DFT results

rev-vdW-DF2 run on Si(110):H (1 H per topmost Si), ordered monolayer of the alkyne C6H10 (Si-H* + R-C≡CH → Si-CH=CHR*, R = butyl), 3.19 molecules per nm², 2 per cell finished: number of gauche defects in the tails = 0 per cell, average number of molecule–surface bonds = 1 per molecule, average C(molecule)–Si(surface) bond distance = 1.87 angstrom
rev-vdW-DF2 run on clean rhodium (111) surface, ordered monolayer of the phosphonic acid C8H19O3P (R-PO(OH)2 → RPO3H* + ½ H2, R = octyl), 3.22 molecules per nm², 1 per cell finished: number of gauche defects in the tails = 0 per cell, average number of molecule–surface bonds = 2 per molecule, average O(molecule)–Rh(surface) bond distance = 2.12 angstrom